## amorphous mixed oxide of indium, gallium and zinc in the atomic proportions 1:2:1, O atom (bonded to 1 In and 2 Ga; 3.79 Å from the defect) at interstitial H (charge +1; as a hydroxyl; nearest metals Ga at 2.3 Å, Ga at 2.4 Å, In at 2.8 Å, Ga at 2.9 Å and In at 3.0 Å)
DFT-r2SCAN results
remark: such values missed their lab check; a learned potential made the glass; includes a lasting rearrangement of the glass
nuclear quadrupole coupling constant C_Q of ¹⁷O: 5.24 MHz
electric field gradient asymmetry parameter: 0.29

## a shorted capacitor of polar (Pca21) Hf0.5Zr0.5O2 (001) between RuAl(110) electrodes, 8 cation planes thick, ordered alloy, CsCl-type RuAl strained to fit the film, abrupt single-domain model, polarization counted from cubic fluorite, with 1/2 N added for each outermost cation at its top interface, polarized toward the top interface, at the interface that the polarization points away from
r2SCAN+rVV10 results
remark: not checked against measurements
interplanar distance from the film's interfacial cation layer to the nearest electrode plane: 2.71 Å
interface-plane rumpling on the electrode side: 0.27 Å
electrode Bader charge (half nearest the interface): 3.58 e/nm²
average Bader charge of the film's outermost O atoms: -1.39 e
largest outward offset of the film's O from its terminal cation layer: 1.55 Å

## amorphous In-Ga-Zn oxide (In:Ga:Zn = 1:4:1), O atom (bonded to 3 Ga and 1 Zn at 1.91 to 2.17 Å), defect-free, quenched sample 7
LAK on r2SCAN geometries results
remark: such values missed their lab check; a learned potential made the glass
nuclear quadrupole coupling constant C_Q of ¹⁷O: -1.41 MHz

## vacant O site near the boundary between HfO2 and GaAs(110), d = 3.2 Å from interface 1 (upper GaAs(110)/a-HfO2 interface) into amorphous HfO2, coordinated by 4 Hf
DFT-HSE06 results
remark: one site in one model; this method missed its lab check
defect transition level (+1/0) above E_V of GaAs: 0.45 eV
trap depth below the GaAs conduction band edge, +1/0 transition: 0.80 eV
thermodynamic transition level ε(+1/0) relative to the valence band maximum of amorphous HfO2: 3.89 eV
trap level (+1/0) below E_C of a-HfO2: 1.67 eV